DFT results

compound & space group & case & theory & remark & result \\
\hline
diamond cubic Si & Fd-3m, No. 227 & pair made of a cobalt interstitial defect and indium on a lattice site, charge 0, spin 1, about C3v symmetry, nucleus: Si with 4 Si at 2.35 to 2.36 Å, 4.51 Å from the atom with the most spin, mean of 3 alike & DFT-HSE06 & the isotropic part lacks core polarization & principal ²⁹Si hyperfine value (smallest in size) -2.98 MHz; principal ²⁹Si hyperfine value (middle in size) -3.12 MHz; principal ²⁹Si hyperfine value (largest in size) -4.27 MHz \\
one Sr atom on free-standing monolayer 1H-MoS2 with two neighbouring empty S columns & - & at the transition state for passing through & r²SCAN+rVV10 & - & deformation energy of the sheet 3.08 eV \\
indium zinc oxide (amorphous, 1 In per 1 Zn) & - & In atom (bonded to 6 O at 2.07 to 2.39 Å), pristine structure from quench run 7 & r²SCAN with semicore states & such values missed their lab check, which had only other elements; a learned potential made the glass & quadrupole coupling C_Q of ¹¹⁵In 180 MHz \\
5-atom silver cluster on oxygen-covered Mo(110) (1/2 monolayer, three-fold hollows, 2×1) & - & most stable horizontal arrangement & r²SCAN+rVV10 & the flat form isn't level & shortest Ag-Ag distance within the cluster 2.74 Å; shortest distance to a surface O atom 2.42 Å; net Bader charge on the cluster 0.01 e; net Hirshfeld spin moment on the cluster 0.0 μB; adhesion energy against the free cluster frozen in this shape (positive if bound) 6.63 eV \\
amorphous 2:1:2 indium-gallium-zinc oxide & - & O atom (bonded to 2 In and 1 Zn; 3.01 Å from the defect) at interstitial H (charge -1; as H on metal; nearest metals Zn at 1.6 Å, In at 2.1 Å, In at 2.6 Å, In at 3.0 Å and In at 3.4 Å) & DFT-r2SCAN & such values missed their lab check; a learned potential made the glass; usually not the lowest form at this charge & quadrupole coupling C_Q of ¹⁷O 4.32 MHz; field-gradient asymmetry η 0.84 \\
amorphous In-Zn oxide (In:Zn = 5:1) & - & In atom (bonded to 7 O; 3.93 Å from the defect) at interstitial H (charge -1; as H on metal; nearest metals In at 1.9 Å, In at 1.9 Å, In at 3.1 Å, In at 3.3 Å and Zn at 3.4 Å) & HSE06 on r²SCAN geometries & such values missed their lab check, which had only other elements; a learned potential made the glass; usually not the lowest form at this charge & quadrupole coupling C_Q of ¹¹⁵In -299 MHz \\
rhombohedral perovskite LaAlO3 & - & rhodium substituting for aluminum & DD-RSH-CAM & - & distance from the Rh atom to its nearest neighbour, O (charge +2) 1.86 Å; displacement of the Rh atom from the lattice site (charge +2) 0.00 Å; distance from the Rh atom to its nearest neighbour, O (charge +1) 1.93 Å; displacement of the Rh atom from the lattice site (charge +1) 0.00 Å; distance from the Rh atom to its nearest neighbour, O (charge 0) 1.99 Å; displacement of the Rh atom from the lattice site (charge 0) 0.00 Å \\
gas-phase protolysis Sc(MeCp)3 + HI → Sc(MeCp)2I + MeCpH & - & MeCpH: 1-methylcyclopentadiene & ωB97M-V//ωB97X-D3(BJ) & this method missed its lab check on transition metals' reaction enthalpies & reaction enthalpy at 298 K -100.8 kJ/mol; Gibbs energy of reaction at 100 °C and 1 bar -119.0 kJ/mol; Gibbs energy of reaction at 200 °C and 1 bar -123.7 kJ/mol; Gibbs energy of reaction at 300 °C and 1 bar -128.2 kJ/mol; Gibbs energy of reaction at 400 °C and 1 bar -132.5 kJ/mol \\
silanol-terminated SiO2 (α-cristobalite, (101) face) with 4.9 single ≡Si–OH sites per nm² & - & surface O atom (bonded to Si, and to Si of the adsorbate; accepting an H bond from O; 0.1 Å above the adsorbate-free surface's top heavy atom) beside the adsorbed product of the step O-SiH(NMe2)2* + O3 → O-Si(NMe2)2(OOOH)* (earlier: SiH(NMe2)3 binds at O-H and loses NMe2 as HNMe2), coverage 0.61 × 10¹⁴ cm⁻² & HSE06 ΔSCF on r²SCAN+rVV10 geometries & its lab check passed, but had no case like this; the product may have lower forms & core-level O 1s binding energy (from the vacuum level of the adsorbate-free surface, calibrated to one measured line) 538.13 eV; core-level O 1s binding-energy shift (relative to the substrate's own line) 0.18 eV \\
Ir(111)-(2×2) with 0.25 ML of O in fcc sites & - & C atom (bonded to 3 H and C) of intact adsorbed (1,5-cyclooctadiene)(ethylcyclopentadienyl)iridium, coverage 0.98 × 10¹⁴ cm⁻² & r²SCAN on r²SCAN+rVV10 geometries & - & Bader charge of C (ground state) -0.03 e \\
polar orthorhombic (Pca21) HfO2 with Be on 3.12% of the cation sites and compensating vacancies on 1.56% of the O sites & - & (001) film at +2% biaxial strain, one quasi-random Hf31BeO63 cell, uniform polarization reversal with the polar and spacer layers swapping roles & r²SCAN+rVV10 & not checked against measurements; the path passes a structure below both polar states & switching barrier 30.6 meV per formula unit \\
C diffusion along the coincidence interface of Rh(111) with two sheets of graphene & - & graphene strained by -1.6% and -1.6% to fit a 13:16 surface-cell match at 13.9° rotation & RPBE+D4 & the same calculation in r2SCAN missed its lab check; an idealized interface; its electronic state is unsure; its dispersion energy is unsure & activation energy including any defect formation (along [-101]) 0.84 eV; activation energy including any defect formation (along [1-21]) 0.84 eV; activation energy in the easiest direction minus the bulk's -0.99 eV; activation energy in the easiest direction minus the bulk's, plus the segregation energy -1.34 eV \\